DFT results

At the DFT (r2SCAN) level, tetragonal BeAgVO₄ [I-4, no. 82] shows a volume of 12.9 Å³/atom.
According to HISS, ZrAuAg2 [I4/mmm] has a volume of 18.3 Å³/atom.
At the DFT (r2SCAN) level, Hf3Sb [Pm-3n] (remark: without LO-TO splitting) shows a highest zone-center phonon frequency of 202 cm-1.
At the hybrid DFT (HSE06) level, Ga2Al2BP5 [R3m] shows a calculated smallest direct gap of 1.617 eV and a hole mass (harmonic mean over directions) of 0.286 m_e.
According to DFT (r2SCAN), orthorhombic Nb₂Cu [Fmmm, no. 69] (remark: without LO-TO splitting) has a highest zone-center phonon frequency of 211 cm-1.
According to DFT (PBEsol), orthorhombic HgP₂ [Pna2₁, no. 33] has a hole mass (harmonic mean over directions) of 0.422 m_e, a shear modulus (Hill average) of 32.50 GPa, a Young's modulus (Hill average) of 83.73 GPa, a Poisson's ratio (Hill average) of 0.288 and a longitudinal speed of sound in a polycrystal of 4.116 km/s.
At the DFT (r2SCAN) level, hexagonal SrPt₂Hg₃ [P6/mmm, no. 191] shows a volume of 22.7 Å³/atom.
According to DFT (PBEsol), rhombohedral BaLa₂SnO₆ [R3, no. 146] has a shear modulus (Hill average) of 34.34 GPa, a Young's modulus (Hill average) of 92.50 GPa, an elastic constant C11 of 190.6 GPa, an elastic constant C12 of 114.2 GPa and an elastic constant C13 of 70.60 GPa.
According to PET-MAD-S 1.6 (machine-learned potential), rhombohedral Cd₇Se₃Te₄ [R3m, no. 160] has a bulk modulus of 41 GPa.
According to DFT (PBEsol), orthorhombic CuGaSeTe [I2₁2₁2₁, no. 24] ((100)-plane biaxial strain: +0.8%) has an energy relative to the unstrained cell of 0.738 meV/atom and a mean in-plane stress, positive in tension of 0.608 GPa.
At the SOGGA level, monoclinic KRbLaYTe₄ [P2/m, no. 10] ((001)-plane biaxial strain: +1.6%) shows a volume of 37.3 Å³/atom.
According to rSCAN, trigonal Ru₃As₂ [P-3m1, no. 164] has a density of states within about 0.2 eV of the Fermi level of 0.577 states/eV per atom.